According to DFT-r2SCAN, an O atom (bonded to 3 Ga; 2.67 Å from the defect) at interstitial H (charge +1; as a hydroxyl; nearest metals Ga at 2.3 Å, In at 2.8 Å, Ga at 3.0 Å, Zn at 3.1 Å and Ga at 3.2 Å) in amorphous phase of In-Ga-Zn-O with 1:4:1 cation stoichiometry (remark: such values missed their lab check; a learned potential made the glass; includes a lasting rearrangement of the glass) has a nuclear quadrupole coupling constant C_Q of ¹⁷O of 5.69 MHz and an EFG tensor asymmetry of 0.30.
According to LAK on r2SCAN geometries, an O atom (bonded to 1 In and 2 Ga; 2.98 Å from the defect) at an O vacancy (charge 0; the missing O was bonded to 2 In and 1 Ga; nearest metals In at 1.6 Å, Ga at 1.8 Å, In at 2.7 Å, Ga at 3.0 Å and Ga at 3.3 Å) in amorphous indium-gallium oxide (1:2 In:Ga) (remark: such values missed their lab check; a learned potential made the glass) has a nuclear quadrupole coupling constant C_Q of ¹⁷O of 5.00 MHz.
At the DFT-r2SCAN level, an O atom (bonded to 1 In and 2 Ga; 3.15 Å from the defect) at an O vacancy (charge +2; the missing O was bonded to 1 In and 2 Ga; nearest metals Ga at 2.1 Å, In at 2.3 Å, Ga at 3.1 Å, Ga at 3.5 Å and In at 3.6 Å) in amorphous indium-gallium oxide (1:5 In:Ga) (remark: such values missed their lab check; a learned potential made the glass; the sign means little, as η is near 1) shows a nuclear quadrupole coupling constant C_Q of ¹⁷O of -5.54 MHz and an EFG tensor asymmetry of 0.99.
At the HSE06 on r2SCAN geometries level, an O atom (bonded to 1 Ga and 3 Zn; 3.88 Å from the defect) at interstitial H (charge -1; as a hydroxyl; nearest metals Zn at 2.4 Å, Ga at 2.6 Å, Zn at 2.6 Å, Ga at 2.7 Å and Zn at 2.8 Å) in amorphous phase of In-Ga-Zn-O with 1:1:4 cation stoichiometry (remark: such values missed their lab check; a learned potential made the glass; the structure isn't a minimum in HSE06; it may ionize in a larger cell; metals trap two of the electrons, and in HSE06 such forms are almost never as stable as charge +1; includes a lasting rearrangement of the glass) shows a nuclear quadrupole coupling constant C_Q of ¹⁷O of -2.29 MHz.
According to LAK on r2SCAN geometries, an O atom (bonded to 1 Ga and 3 Zn at 1.88 to 2.14 Å) in amorphous phase of In-Ga-Zn-O with 1:1:2 cation stoichiometry (pristine structure from quench run 7) (remark: such values missed their lab check; a learned potential made the glass) has a nuclear quadrupole coupling constant C_Q of ¹⁷O of -3.04 MHz.
According to HSE06 on r2SCAN geometries, an O atom (bonded to 3 In; 2.66 Å from the defect) at an O vacancy (charge 0; the missing O was bonded to 3 In and 1 Zn; nearest metals In at 2.1 Å, In at 2.1 Å, Zn at 2.6 Å, In at 2.9 Å and Zn at 3.7 Å) in amorphous In-Ga-Zn oxide (In:Ga:Zn = 10:1:1) (remark: such values missed their lab check; a learned potential made the glass) has a nuclear quadrupole coupling constant C_Q of ¹⁷O of 5.05 MHz.
According to LAK on r2SCAN geometries, an O atom (of a hydroxyl; neighbours Zn at 2.01 Å (which has 5 O), Zn at 2.01 Å (4 O), Zn at 2.02 Å (4 O); H at 0.971 Å; 0.97 Å from the defect) at interstitial H (charge +1; as a hydroxyl; nearest metals Zn at 2.2 Å, Zn at 2.4 Å, Zn at 2.4 Å, Zn at 2.5 Å and Zn at 3.2 Å) in amorphous phase of In-Ga-Zn-O with 2:1:3 cation stoichiometry (remark: such values missed their lab check; a learned potential made the glass; includes a lasting rearrangement of the glass) has a nuclear quadrupole coupling constant C_Q of ¹⁷O of -5.78 MHz and an EFG tensor asymmetry of 0.24.
According to r2SCAN with semicore states, an O atom (bonded to 1 In and 3 Zn at 1.97 to 2.16 Å) (the lower in coupling of 2 such) in amorphous In-Zn oxide (In:Zn = 1:2) (defect-free, quenched sample 4) (remark: such values missed their lab check; a learned potential made the glass) has a nuclear quadrupole coupling constant C_Q of ¹⁷O of -2.54 MHz.
At the HSE06 on r2SCAN geometries level, an O atom (bonded to 3 In and 1 Zn; 2.76 Å from the defect) at an O vacancy with one H 2.2 Å away (charge -1; as H on metal; the missing O was bonded to 2 Ga and 1 Zn; the metals nearest to the vacant site are Ga at 1.6 Å, Ga at 1.6 Å, Zn at 2.1 Å, Ga at 3.2 Å and Zn at 3.4 Å) in a-InGaZnO4 model prepared by cooling at 3 K/ps (remark: such values missed their lab check; a learned potential made the glass; metals trap two of the electrons, and in HSE06 such forms are almost never as stable as charge +1) shows a nuclear quadrupole coupling constant C_Q of ¹⁷O of -1.65 MHz.
According to DFT-r2SCAN, an O atom (bonded to 2 Ga and 1 Zn; 2.86 Å from the defect) at an O vacancy holding one H (charge -1; as H on metal; the missing O was bonded to 2 Ga and 1 Zn; nearest metals Ga at 1.2 Å, Ga at 1.8 Å, Zn at 2.1 Å, Ga at 3.4 Å and Ga at 3.7 Å) in amorphous Ga-Zn oxide (Ga:Zn = 1:1) (remark: such values missed their lab check; a learned potential made the glass; metals trap two of the electrons) has a nuclear quadrupole coupling constant C_Q of ¹⁷O of 5.12 MHz and an EFG tensor asymmetry of 0.74.
At the DFT-r2SCAN level, an O atom (bonded to 2 In and 1 Ga; 2.35 Å from the defect) at an O vacancy holding one H (charge -1; as H on metal; the missing O was bonded to 1 In and 2 Ga; nearest metals Ga at 1.8 Å, In at 2.4 Å, Ga at 2.8 Å, In at 3.4 Å and Ga at 3.5 Å) in amorphous phase of In-Ga-Zn-O with 3:2:1 cation stoichiometry (remark: such values missed their lab check; a learned potential made the glass; it may ionize in a larger cell; metals trap two of the electrons, and in HSE06 such forms are almost never as stable as charge +1) shows a nuclear quadrupole coupling constant C_Q of ¹⁷O of 5.87 MHz and an EFG tensor asymmetry of 0.42.
At the HSE06 on r2SCAN geometries level, an O atom (bonded to 3 Ga; 2.80 Å from the defect) at interstitial H (charge -1; as a hydroxyl; nearest metals Ga at 2.4 Å, Ga at 2.4 Å, Ga at 2.5 Å, Ga at 3.0 Å and Ga at 3.2 Å) in Ga2O3 with an amorphous structure (remark: such values missed their lab check; a learned potential made the glass; metals trap two of the electrons) shows a nuclear quadrupole coupling constant C_Q of ¹⁷O of 5.78 MHz.
According to DFT-r2SCAN, an O atom (bonded to 1 Ga and 2 Zn; 3.97 Å from the defect) at interstitial H (charge -1; as a hydroxyl; nearest metals Zn at 2.5 Å, In at 2.8 Å, In at 3.0 Å, In at 3.1 Å and Zn at 3.2 Å) in amorphous phase of In-Ga-Zn-O with 2:1:2 cation stoichiometry (remark: such values missed their lab check; a learned potential made the glass; metals trap two of the electrons, and in HSE06 such forms are almost never as stable as charge +1) has a nuclear quadrupole coupling constant C_Q of ¹⁷O of 4.31 MHz and an EFG tensor asymmetry of 0.38.
According to LAK on r2SCAN geometries, an O atom (neighbours Zn at 1.99 Å (which has 4 O), In at 2.09 Å (6 O), In at 2.11 Å (4 O), In at 2.22 Å (6 O); 3.51 Å from the defect) at an O vacancy (charge 0; the missing O was bonded to 3 In; nearest metals In at 1.7 Å, In at 2.1 Å, In at 3.4 Å, In at 3.6 Å and In at 3.8 Å) in amorphous indium-zinc oxide (2:1 In:Zn) (remark: such values missed their lab check; a learned potential made the glass; it may ionize in a larger cell) has a nuclear quadrupole coupling constant C_Q of ¹⁷O of 3.00 MHz and an EFG tensor asymmetry of 0.63.
According to HSE06 on r2SCAN geometries, an O atom (bonded to 3 Ga; 3.26 Å from the defect) at interstitial H (charge -1; as H on metal; nearest metals Zn at 1.6 Å, Ga at 1.9 Å, Ga at 3.0 Å, Ga at 3.1 Å and Ga at 3.2 Å) in amorphous phase of In-Ga-Zn-O with 1:2:1 cation stoichiometry (remark: such values missed their lab check; a learned potential made the glass; usually not the lowest form at this charge) has a nuclear quadrupole coupling constant C_Q of ¹⁷O of 5.08 MHz.
According to LAK on r2SCAN geometries, an O atom (bonded to 4 In; 3.38 Å from the defect) at interstitial H (charge +1; as a hydroxyl; nearest metals Zn at 2.5 Å, In at 2.5 Å, Ga at 2.7 Å, In at 2.7 Å and In at 2.9 Å) in amorphous phase of In-Ga-Zn-O with 2:1:1 cation stoichiometry (remark: such values missed their lab check; a learned potential made the glass; includes a lasting rearrangement of the glass) has a nuclear quadrupole coupling constant C_Q of ¹⁷O of -2.20 MHz.
According to LAK on r2SCAN geometries, an O atom (bonded to 1 In, 1 Ga and 1 Zn; 3.90 Å from the defect) at interstitial H (charge -1; as a hydroxyl; nearest metals Zn at 2.5 Å, Ga at 2.7 Å, In at 2.7 Å, Zn at 2.7 Å and In at 2.9 Å) in amorphous phase of In-Ga-Zn-O with 3:1:1 cation stoichiometry (remark: such values missed their lab check; a learned potential made the glass; it may ionize in a larger cell; metals trap two of the electrons, and in HSE06 such forms are almost never as stable as charge +1) has a nuclear quadrupole coupling constant C_Q of ¹⁷O of 4.40 MHz.
According to DFT-r2SCAN, an O atom (bonded to 1 In, 1 Ga and 2 Zn; 3.04 Å from the defect) at an O vacancy (charge 0; the missing O was bonded to 2 Ga and 1 Zn; nearest metals Ga at 1.5 Å, Ga at 1.5 Å, Zn at 2.0 Å, Ga at 2.9 Å and Zn at 3.5 Å) in amorphous phase of In-Ga-Zn-O with 1:3:2 cation stoichiometry (remark: such values missed their lab check; a learned potential made the glass) has a nuclear quadrupole coupling constant C_Q of ¹⁷O of -2.69 MHz and an EFG tensor asymmetry of 0.78.
At the HSE06 on r2SCAN geometries level, an O atom (bonded to 2 In and 2 Zn; 3.88 Å from the defect) at interstitial H (charge -1; as a hydroxyl; nearest metals Zn at 2.5 Å, In at 2.6 Å, In at 2.6 Å, In at 2.7 Å and In at 3.1 Å) in amorphous indium-zinc oxide (5:1 In:Zn) (remark: such values missed their lab check; a learned potential made the glass; it may ionize in a larger cell; metals trap two of the electrons, and in HSE06 such forms are almost never as stable as charge +1; includes a lasting rearrangement of the glass) shows a nuclear quadrupole coupling constant C_Q of ¹⁷O of 3.86 MHz.
At the LAK on r2SCAN geometries level, an O atom (bonded to 2 Ga and 1 Zn at 1.85 to 2.01 Å) in amorphous In-Ga-Zn oxide (In:Ga:Zn = 2:3:1) (defect-free, quenched sample 5) (remark: such values missed their lab check; a learned potential made the glass) shows a nuclear quadrupole coupling constant C_Q of ¹⁷O of 5.64 MHz.
At the HSE06 on r2SCAN geometries level, an O atom (bonded to 4 In; 3.04 Å from the defect) at an O vacancy (charge 0; the missing O was bonded to 4 In; nearest metals In at 1.9 Å, In at 2.0 Å, In at 2.4 Å, In at 2.5 Å and In at 3.6 Å) in In2O3 with an amorphous structure (remark: such values missed their lab check; a learned potential made the glass; it may ionize in a larger cell) shows a nuclear quadrupole coupling constant C_Q of ¹⁷O of 1.67 MHz.
At the HSE06 on r2SCAN geometries level, an O atom (bonded to 1 Ga and 2 Zn; 3.48 Å from the defect) at an O vacancy holding two H (charge 0; as two H on metals; the missing O was bonded to 4 Zn; nearest metals Zn at 1.6 Å, Zn at 1.8 Å, Zn at 2.3 Å, Zn at 2.6 Å and Zn at 3.4 Å) in amorphous gallium-zinc oxide (1:2 Ga:Zn) (remark: such values missed their lab check; a learned potential made the glass) shows a nuclear quadrupole coupling constant C_Q of ¹⁷O of 4.95 MHz.
According to LAK on r2SCAN geometries, an O atom (bonded to 2 Ga and 1 Zn; 2.88 Å from the defect) at an O vacancy (charge 0; the missing O was bonded to 3 Ga; nearest metals Ga at 1.5 Å, Ga at 1.6 Å, Ga at 2.1 Å, Ga at 3.6 Å and Ga at 3.7 Å) in amorphous gallium-zinc oxide (5:1 Ga:Zn) (remark: such values missed their lab check; a learned potential made the glass) has a nuclear quadrupole coupling constant C_Q of ¹⁷O of 5.28 MHz.
At the LAK on r2SCAN geometries level, an O atom (bonded to 1 In and 3 Zn; to 2 In and 2 Zn without the defect; 1.55 Å from the defect) at an O vacancy with one H 3.3 Å away (charge -1; as H on metal; the missing O was bonded to 2 In and 2 Zn; the metals nearest to the vacant site are In at 1.6 Å, Zn at 1.8 Å, Zn at 2.0 Å, Zn at 2.3 Å and Zn at 3.6 Å) in amorphous phase of In-Ga-Zn-O with 5:1:6 cation stoichiometry (remark: such values missed their lab check; a learned potential made the glass; it may ionize in a larger cell; metals trap two of the electrons, and in HSE06 such forms are almost never as stable as charge +1) shows a nuclear quadrupole coupling constant C_Q of ¹⁷O of -2.02 MHz.
According to DFT-r2SCAN, an O atom (bonded to 3 In and 1 Zn; 2.81 Å from the defect) at an O vacancy holding one H (charge +1; as H on metal; the missing O was bonded to 1 In and 3 Zn; nearest metals In at 1.8 Å, Zn at 2.1 Å, Zn at 2.3 Å, Zn at 3.1 Å and Zn at 3.3 Å) in amorphous In-Zn oxide (In:Zn = 1:1) (remark: such values missed their lab check; a learned potential made the glass; includes a lasting rearrangement of the glass) has a nuclear quadrupole coupling constant C_Q of ¹⁷O of 2.48 MHz and an EFG tensor asymmetry of 0.14.
At the DFT-r2SCAN level, an O atom (bonded to 1 In, 1 Ga and 1 Zn; 2.84 Å from the defect) at an O vacancy with one H 2.9 Å away (charge -1; as H on metal; the missing O was bonded to 1 Ga and 2 Zn; the metals nearest to the vacant site are Ga at 1.5 Å, Zn at 1.7 Å, Zn at 1.8 Å, Zn at 2.7 Å and Ga at 3.3 Å) in amorphous phase of In-Ga-Zn-O with 1:3:6 cation stoichiometry (remark: such values missed their lab check; a learned potential made the glass; metals trap two of the electrons, and in HSE06 such forms are almost never as stable as charge +1) shows a nuclear quadrupole coupling constant C_Q of ¹⁷O of 4.66 MHz and an EFG tensor asymmetry of 0.60.
At the HSE06 on r2SCAN geometries level, an O atom (bonded to 4 In; 2.81 Å from the defect) at interstitial H (charge +1; as a hydroxyl; nearest metals In at 2.5 Å, In at 2.6 Å, Ga at 2.6 Å, In at 3.0 Å and In at 3.3 Å) in amorphous indium-gallium oxide (2:1 In:Ga) (remark: such values missed their lab check; a learned potential made the glass) shows a nuclear quadrupole coupling constant C_Q of ¹⁷O of 2.49 MHz.
At the LAK on r2SCAN geometries level, an O atom (bonded to 4 Zn; 3.72 Å from the defect) at interstitial H (charge +1; as a hydroxyl; nearest metals Zn at 2.4 Å, Zn at 2.5 Å, Zn at 2.5 Å, Zn at 2.6 Å and Zn at 2.6 Å) in amorphous gallium-zinc oxide (1:5 Ga:Zn) (remark: such values missed their lab check; a learned potential made the glass) shows a nuclear quadrupole coupling constant C_Q of ¹⁷O of 1.92 MHz.
According to r2SCAN with semicore states, an O atom (bonded to 2 Ga and 2 Zn at 1.88 to 2.13 Å) (the higher in coupling of 2 such) in amorphous gallium-zinc oxide (2:1 Ga:Zn) (pristine structure from quench run 3) (remark: such values missed their lab check; a learned potential made the glass) has a nuclear quadrupole coupling constant C_Q of ¹⁷O of 2.92 MHz.